one Ni atom on free-standing monolayer 1H-MoTe2 with one Mo vacancy, where it lands by r2SCAN+rVV10 => Q_B(Ni) 0.06 e, distance of closest approach between Ni and Te atoms 2.49 Å
clean NiSi(010) surface (indexed in Pnma with b as the shortest axis), surface Ni atom (bonded to 4 Si, and to Se of the adsorbate; 0.1 Å above the adsorbate-free surface's top heavy atom) beside reacted H2Se (split into Se (on Ni and Si) and 2 × H (on Si)), adsorbed at an areal density of 0.89/nm² by r2SCAN on r2SCAN+rVV10 geometries (remark: the thin slab distorts; the surface is metastable, as it has a lower form; other products may be lower) => ground-state Bader charge of Ni -0.37 e, atoms-in-molecules (AIM) charge on Ni with the core vacancy present and its charge counted -0.02 e
pristine NiAl(110), surface Ni atom (bonded to 6 Al and 4 Ni, and to I of the adsorbate; 0.1 Å below the adsorbate-free surface's top heavy atom; one of 2 alike) beside intact adsorbed SiH2I2, adsorbed at an areal density of 1.08/nm² by r2SCAN on r2SCAN+rVV10 geometries (remark: partly dissociated, with a bond stretched by over 18%) => ground-state Bader charge of Ni -1.50 e, atoms-in-molecules (AIM) charge on Ni with the core vacancy present and its charge counted -0.70 e
single Ni adatom on free-standing pristine graphene, at its adsorption site by r2SCAN+rVV10 => Q_B(Ni) 0.49 e, Hirshfeld moment on Ni 0.00 μB, total magnetic moment 0 μB, distance of closest approach between Ni and C atoms 2.09 Å
one Ni atom adsorbed on a freestanding 1H-MoS2 monolayer bearing one upper-surface V_S, at 4% biaxial tension, as adsorbed, incident from above by r2SCAN+rVV10 => Q_B(Ni) -0.02 e, Hirshfeld moment on Ni 0.00 μB, total magnetic moment 0 μB, distance of closest approach between Ni and Mo atoms 2.50 Å
titanium nitride TiN (Fm-3m), Ni_Ti by r²SCAN => net Bader charge of nickel 1.07 e, Ni site moment, m(Ni) 1.45 μB, defect relaxation volume -0.6 Å^3, shortest nickel-nitrogen distance 2.13 Å
molybdenum silicide MoSi2 (I4/mmm), Ni diffusion by exchange with a vacancy, substituting for Mo, as a complex with a vacant Mo site by r²SCAN => Bader charge on Ni at the saddle point -0.36 e, Ni magnetic moment at the saddle point 0.0 μB, defect relaxation volume in the saddle-point configuration 5.7 Å^3, minimum Ni-Si distance at the transition state 2.35 Å, minimum Ni-Mo distance at the transition state 2.87 Å
tantalum carbide TaC (Fm-3m), interstitial Ni diffusion by r²SCAN => Bader charge on Ni at the saddle point -0.16 e, Ni magnetic moment at the saddle point 0.0 μB, defect relaxation volume in the saddle-point configuration 17.4 Å^3, minimum Ni-C distance at the transition state 1.82 Å, minimum Ni-Ta distance at the transition state 2.13 Å
molybdenum nitride Mo2N (I41/amd), interstitial Ni diffusion by r²SCAN => Bader charge of Ni in the lowest-energy configuration -0.70 e, magnetic moment of Ni in the lowest-energy state 0.0 μB, relaxation volume in the lowest-energy state 12.8 Å^3, closest Ni-Mo contact in the lowest-energy structure 2.24 Å, closest Ni-N contact in the lowest-energy structure 2.85 Å
Ta (Im-3m), Ni migration by the interstitial mechanism by r²SCAN => Bader charge of Ni in the lowest-energy configuration -1.28 e, magnetic moment of Ni in the lowest-energy state 0.0 μB, relaxation volume in the lowest-energy state 17.1 Å^3, closest Ni-Ta contact in the lowest-energy structure 2.20 Å
nickel interstitial in amorphous Ni60Nb40, geometry-optimized from the largest cavities, site average by r²SCAN (remark: a learned potential made the glass) => Bader charge of Ni at its equilibrium site -0.61 e, Bader volume of Ni at its equilibrium site 12.7 Å^3, Ni magnetic moment at the energy minimum 0.0 μB, nearest-neighbour distance from Ni at its equilibrium position 2.35 Å
tungsten carbide WC (P-6m2), interstitial Ni diffusion by r²SCAN => Bader charge of Ni in the lowest-energy configuration -0.33 e, magnetic moment of Ni in the lowest-energy state 0.0 μB, relaxation volume in the lowest-energy state 12.8 Å^3, closest Ni-C contact in the lowest-energy structure 1.83 Å, closest Ni-W contact in the lowest-energy structure 2.33 Å